DFT results

GGA-PBEsol predicts that the (110) surface of TaNbMoMn (P4mm) (6.6 Å film) has a specific surface energy of 2.95 J/m^2.
r²SCAN predicts that the (101) surface of Ti2Ni (I4/mmm) (14.2 Å film) has a specific surface energy of 2.43 J/m^2.